compound; symmetry; case; functional; remark; defect formation energy E^f for a mid-gap Fermi level [eV]; stable charge state q at midgap EF [e]
TeZn; F-43m; As_Te defect, with the pure elements as reservoirs; rev-vdW-DF2 with HSE06 band edges; not checked against measurements; 0.37; -1
alpha-GeTe; -; Ga_Ge defect, with the pure elements as reservoirs; r2SCAN+rVV10 with HSE06 band edges; not checked against measurements; -0.41; -1